| Formula | Space group | Method | Bulk modulus [GPa] |
|---|---|---|---|
| Y12PdBi6Se5 | C2/m | r2SCAN meta-GGA | 66 |